DFT results

Formula  Space group  System  Theory  Calculated surface bandgap E_g [eV]
cubic In4AsP3  P-43m  (100) slab, terminated by a half-occupied layer of P over 2 In  r²SCAN+rVV10  0.81
tetragonal CsAgO  I4/mmm  (101) slab, terminated by a half-occupied layer of Cs over O  r²SCAN+rVV10  1.80